tetragonal TlLaTe4 (001) in P4/nbm was studied in r2SCAN+rVV10, where its E_surf equals 0.27 J/m^2.

orthorhombic VFe14Al (101) in Cmmm was studied in r²SCAN, where its E_surf equals 2.61 J/m^2.

tetragonal InAs2Te (113) in P4/mmm was studied in r2SCAN+rVV10 (remark: perhaps lowered by a distortion), where its E_surf equals 0.17 J/m^2.

Within r²SCAN, rhombohedral Ti5C4O (10-17) in R-3m is found to have an E_surf of 1.83 J/m^2.

orthorhombic ScPtSi (201) in Pnma was studied in r²SCAN, where its E_surf equals 1.69 J/m^2.

Within r2SCAN+rVV10, orthorhombic HgCd2Te3 (310) in Cmc21 is found to have an E_surf of 0.29 J/m^2.

Within r²SCAN, the (11-1) surface of Fe8Si in C2/m is found to have an E_surf of 2.54 J/m^2.

Within r²SCAN, the (111) surface of L12 TiPd3 in Pm-3m is found to have an E_surf of 1.70 J/m^2.

rhombohedral Li2Pr2Cu15 (01-15) in R-3m was studied in r²SCAN, where its E_surf equals 1.37 J/m^2.

Within r2SCAN+rVV10, tetragonal La2GeTe4 (211) in I-42d (remark: perhaps lowered by a distortion) is found to have an E_surf of 0.43 J/m^2.

cubic Hf6Os7Al16 (100) in Fm-3m was studied in r²SCAN, where its E_surf equals 2.08 J/m^2.

rhombohedral Y2Zn15Ga2 (10-10) in R-3m was studied in r²SCAN, where its E_surf equals 1.18 J/m^2.

tetragonal Cd3SiO5 (101) in P4/nmm was studied in r²SCAN, where its E_surf equals 0.94 J/m^2.

Within r²SCAN, the (001) surface of CuCd3InS5 in P1 (remark: may be polar) is found to have an E_surf of 0.50 J/m^2.

Within r²SCAN, monoclinic K2HfTe3 (010) in C2/m is found to have an E_surf of 0.29 J/m^2.

tetragonal Y4Pd3Ga16 (113) in P4/mmm was studied in GGA-PBEsol, where its E_surf equals 1.15 J/m^2.

Within GGA-PBEsol, orthorhombic RbPO2F2 (211) in Pnma is found to have an E_surf of 0.12 J/m^2.

orthorhombic Nb3BeC (130) in Cmcm was studied in r²SCAN, where its E_surf equals 2.56 J/m^2.

Within r²SCAN, orthorhombic Y2AlGe3 (103) in Pnma is found to have an E_surf of 0.94 J/m^2.

The (110) surface of TbCu2In in Fm-3m was studied in GGA-PBEsol, where its E_surf equals 1.41 J/m^2.

cubic Sc4RhIn (110) in F-43m was studied in r²SCAN, where its E_surf equals 1.36 J/m^2.

hexagonal Zn2Zr3O8 (0001) in P63mc was studied in r²SCAN (remark: may be polar), where its E_surf equals 0.59 J/m^2.

Within r²SCAN, orthorhombic CaAgZn (101) in Pnma is found to have an E_surf of 0.69 J/m^2.

Within r²SCAN, orthorhombic Hf3PtN (011) in Cmcm is found to have an E_surf of 2.17 J/m^2.

The (100) surface of tetragonal TlS in I4/mcm was studied in r2SCAN+rVV10, where its E_surf equals 0.35 J/m^2.

monoclinic Ba4UN4 (100) in C2 was studied in r²SCAN, where its E_surf equals 0.30 J/m^2.

tetragonal ordered Hf0.5Zr2.5Si2 (121) in P4/m was studied in r²SCAN, where its E_surf equals 2.01 J/m^2.

Within r2SCAN+U, monoclinic ZnNiP4O12 (11-2) in C2/c (remark: may be polar) is found to have an E_surf of 0.86 J/m^2.

tetragonal Pr2BiN (001) in P4/nmm was studied in r²SCAN, where its E_surf equals 0.33 J/m^2.

Within r2SCAN+rVV10, orthorhombic InAsSe3 (010) in Cmc21 is found to have an E_surf of 0.15 J/m^2.

Within r2SCAN+rVV10, the (001) surface of Mg2CdO3 in I4/mmm is found to have an E_surf of 0.93 J/m^2.

Within r²SCAN, monoclinic Cu2ZnSiSe3S (001) in Cm is found to have an E_surf of 0.41 J/m^2.